DFT results

| formula | symmetry | system | method | remark | result |
|---|---|---|---|---|---|
| NaTlS | P3m1 | - | PET-OMat-S (machine-learned potential) | - | Voigt–Reuss–Hill shear modulus 2.96 GPa; polycrystalline Young's modulus (Hill) 7.95 GPa; C$_{11}$ 23.72 GPa; C$_{12}$ 6.69 GPa; C$_{13}$ 2.12 GPa; C$_{33}$ 12.37 GPa |
| TiRhCu | C2/c | +4.5% biaxial strain in the (010) plane | rMS-RPBEl | - | V/N 14.8 A^3/atom |
| Ga$_{2}$AlNAs$_{2}$ | I$\bar{4}$m2 | - | PET-OMat-S (machine-learned potential) | without LO-TO splitting | highest Γ-point phonon frequency 446 cm⁻¹ |
| Ce3Tl3Se2STe3 | Cm | - | PBEsol | - | magnetic moment 0.25 μB/atom |